With r2SCAN meta-GGA, we obtain for a Ga atom (neighbours O at 1.81, 1.83, 1.94 and 1.97 Å; nearest metal Zn at 2.87 Å) in amorphous InGaZnO4 of low density (4.75 g/cm³) (defect-free, quenched sample 7) (remark: not checked against measurements; a learned potential made the glass) an initial-state Ga 1s binding energy relative to the average for gallium in the defect-free film of 0.36 eV.